Cs2Pb2Cl3Br3 (space group P-4m2), -1% biaxial strain in the (001) plane / PBEsol / electron effective mass m* 0.23 m₀
ordered PbZr0.5Ti0.5O3 (space group Pmm2, no. 25) / r2SCAN (remark: doubtful) / electron effective mass m* 1.21 m₀